Compound	Space group	System	Method	Result
Os4Y5Ca7O24	P1, No. 1	-	DFT-r2SCAN	incompressibility 160 GPa
MgBeAlF7	Cmce	-	DFT-HSE06	calculated bandgap 9.50 eV
Ti2BN	Cmcm	(111) surface	DFT-r2SCAN	work function Φ 3.60 eV
GaCrS3	P3c1	-	DFT-HSE06	calculated smallest valence-to-conduction band separation at the same k-point 2.45 eV